{"formula": "adsorbate-free Pt (111) facet", "case": "O atom (in CO; bonded to C) of the adsorbed product of the step Ru(dmbd)(CO)3 → Ru(dmbd)(CO)2* + CO* (dmbd = 2,3-dimethylbutadiene), at a coverage of 0.94/nm²", "xc": "r²SCAN+rVV10", "remark": "the program warned about the relaxation's electronic state; the product may have lower forms", "d(O–C) [Å]": 1.19, "z − z(top heavy atom of the adsorbate-free surface) [Å]": 2.6}
{"formula": "elementary step SiBrCl* → SiBr* + Cl* on Si-terminated MoSi2(10-11) (hexagonal phase)", "xc": "optB88-vdW//rev-vdW-DF2", "remark": "not checked against measurements", "Δ_rE for separately adsorbed species [eV]": -0.37}
{"formula": "wz-AlN:Ca,Si with 16.7% Ca and 16.7% Si as percentages of all cation sites", "case": "(0001) growth plane, +3% biaxial strain, disorder represented by a single quasi-random Al32Ca8Si8N48 supercell", "xc": "LDA", "remark": "not checked against measurements", "static dielectric tensor component ε_11 = ε_22 at constant strain (3 ∥ c)": 10.38, "static dielectric tensor component ε_33 at fixed strain": 11.24}
{"formula": "gaseous TaF4(C2H4)", "case": "name: (ethylene)tetrafluorotantalum", "xc": "ωB97M-V//ωB97X-D3(BJ)", "remark": "not checked against measurements", "ionization energy (adiabatic) [eV]": 7.27}
{"formula": "SiFN(CH3)2_ads → SiN(CH3)2_ads + F_ads on silicon-terminated NbSi2(10-12)", "xc": "harmonic transition-state theory on RPBE//rev-vdW-DF2", "base-10 logarithm of the forward reaction rate constant in s⁻¹ at 200 °C": 5.8, "base-10 logarithm of the forward reaction rate constant in s⁻¹ at 300 °C": 7.3, "base-10 logarithm of the forward reaction rate constant in s⁻¹ at 400 °C": 8.3, "log10 of the backward rate constant in site⁻¹ s⁻¹ at 300 °C and unit coverages": 3.7}
{"formula": "an isolated pair of neutral Cl and Zn atoms", "case": "lowest electronic state found, spin-unrestricted", "xc": "scalar-relativistic r²SCAN", "difference between the numbers of majority- and minority-spin electrons at 0.5 Å": 1, "difference between the numbers of majority- and minority-spin electrons at 0.6 Å": 1, "difference between the numbers of majority- and minority-spin electrons at 0.7 Å": 1, "difference between the numbers of majority- and minority-spin electrons at 0.8 Å": 1, "difference between the numbers of majority- and minority-spin electrons at 0.9 Å": 1, "difference between the numbers of majority- and minority-spin electrons at 1 Å": 1}
{"formula": "Ag substituting for Ni at the (110) twin boundary in MnP-type NiSi", "case": "1.47 solute atoms per nm²", "xc": "RPBE", "remark": "not checked against measurements", "E_seg at the most stable site vs. the same site type in bulk NiSi (negative if bound) [eV]": -0.37}
{"formula": "Al3Sc", "sg": "Pm-3m, cubic", "case": "silver diffusion via vacancies, occupying the Al lattice site, associated with a missing Al atom", "xc": "optB86b-vdW on r²SCAN geometries", "remark": "not checked against measurements", "vacancy–solute binding energy, positive for attraction [eV]": -0.09}
{"formula": "the gas-phase ion-pair formation e⁻ + Ge(NMe2) → Ge⁺ + NMe2⁻ + e⁻", "xc": "r²SCAN-D4//ωB97X-D3(BJ)", "remark": "not checked against measurements", "reaction threshold energy from thermochemistry at 0 K [eV]": 10.68}
{"formula": "amorphous mixed oxide of indium, gallium and zinc in the atomic proportions 4:1:1", "case": "O atom (bonded to 2 In and 2 Zn; 3.40 Å from the defect) at an O vacancy (charge 0; the missing O was bonded to 3 In and 1 Ga; nearest metals Ga at 1.5 Å, In at 1.8 Å, In at 2.3 Å, In at 2.8 Å and In at 3.8 Å)", "xc": "r²SCAN", "remark": "not checked against measurements; a learned potential made the glass; with the core hole its sign may differ", "O 1s binding energy shift without final-state effects, relative to the O average in the defect-free film [eV]": 0.04, "ΔE_B(O 1s, initial state) with respect to the same site in the defect-free cell [eV]": -0.01}
{"formula": "gaseous SnH(OMe)2⁻", "case": "singlet, anion of: hydridodimethoxotin", "xc": "ωB97X-D3(BJ)", "energy of zero-point vibrations [eV]": 2.385}
{"formula": "amorphous mixed oxide of indium, gallium and zinc in the atomic proportions 1:1:2", "case": "Zn atom (neighbours O at 1.91, 1.98, 2.17 and 2.20 Å; nearest metal In at 2.79 Å; 2.19 Å from the defect) at an O vacancy (charge +1; the missing O was bonded to 1 In and 2 Zn; nearest metals Zn at 1.7 Å, Zn at 2.2 Å, In at 2.2 Å, Zn at 2.8 Å and In at 3.2 Å)", "xc": "r²SCAN", "remark": "a learned potential made the glass; it may ionize in a larger cell; this form is never the stable one in HSE06", "N_s↑ − N_s↓ in the atom's PAW sphere [electrons]": 0.006, "l = 1 projected spin population in the atom's PAW augmentation sphere [electrons]": 0.009, "d contribution to the atomic spin moment inside the PAW sphere [electrons]": 0.014}
{"formula": "gaseous SiFCl", "case": "name: chlorofluorosilylene", "xc": "ωB97M-V//ωB97X-D3(BJ)", "spin multiplicity of the lowest electronic state": 1}
{"formula": "bare (0001) face of ruthenium", "case": "bis(ethylcyclopentadienyl)ruthenium adsorbed on a full inhibitor layer of trimethoxy(propyl)silane (bound by Si(nPr)(OMe)3 → SiC6H15O3* + ½ H2; 1.9 per nm²), 1.57 nm² supercell", "xc": "rev-vdW-DF2//r²SCAN+rVV10", "remark": "not checked against measurements", "energy change on adsorption of the intact molecule (negative if bound) [eV]": -0.75}
{"formula": "InGaZnO4", "sg": "P2/m, monoclinic", "case": "sulfur at the oxygen position, cation-ordered structure, O site coordinated by 2 Ga + 2 Zn, average distance 2.03 Å, total magnetic moment 1 μB for q = +1 and 0 μB for q = 0, metastable configuration for q = 0", "xc": "r²SCAN + one-dimensional multiphonon theory with HSE06 coupling", "remark": "one charge is never the lowest (negative U); other routes probably dominate; depends on where the coupling is taken; such values missed their lab check badly, and real capture can be far faster", "direct non-radiative multiphonon capture cross-section for electrons at room temperature, defect initially in charge state +1 [cm²]": 1.8e-19}
{"formula": "surface step CCHCHCHC* + O* → CCHCCHC* + OH* on the (0001) face of cobalt", "xc": "optB88-vdW//rev-vdW-DF2", "remark": "not checked against measurements", "Δ_rE for separately adsorbed species [eV]": 0.98}